DFT results

## Ti5C3As2 [No. 166]
DFT-r2SCAN results
elongation of the equilibrium crystal habit: 1.22
degree of flatness of the equilibrium particle shape: 1
Wulff area fraction of the main facet family: 53 %
mean specific surface energy of the Wulff polyhedron: 1.609 J m⁻²
energy of formation of a 5 nm nanocrystal: -0.841 eV atom⁻¹
Wadell sphericity of the Wulff polyhedron: 0.90

## HgZn15Nb8N24 [No. 1]
r2SCANh results
atomic volume: 13 Å³ per atom

## Hf12TiN7 [No. 148]
DFT-PBEsol results
compression modulus: 187 GPa

## NiSi3P4 [I-42m]
DFT-r2SCAN results
ΔHf: -0.3 eV atom⁻¹

## cubic Ca2Sn
DFT-r2SCAN results
magnetization M: 0.0 Bohr magnetons per atom

## In7CrAs8S32 [C2]
r2SCAN+rVV10 results
G-modulus: 11 GPa
Young modulus: 29 GPa

## PrMoN2 [No. 62]
DFT-r2SCAN results
atomic volume: 14 Å³ per atom

## Cu8Au2Si [C2/m], (112) surface
DFT-r2SCAN results
surface energy: 1.3 J m⁻²